Simulation summary

r²SCAN-D4//ωB97X-D3(BJ) run on protonolysis reaction IrCl3(g) + H2O2(g) → Ir(OOH)Cl2(g) + HCl(g) (remark: the same calculation in ωB97M-V missed its lab check on activation energies; the saddle lies below the separated products; strong spin-orbit coupling is left out) finished: Δ‡H at 298 K (triplet PES, referenced to separated reactants) = -44.7 kJ mol⁻¹
CCSD(T)//ωB97X-D3(BJ) run on abstraction reaction RhCl(CO)2 + GeH3 → Rh(CO)2 + GeH3Cl in the gas phase (remark: the same calculation in ωB97M-V missed its lab check on activation energies; the saddle lies below the separated products; its basis overbinds saddles with such heavy atoms, so the barrier is probably too low) finished: enthalpic barrier at 298 K from infinitely separated reactants along the doublet reaction path = -83.8 kJ mol⁻¹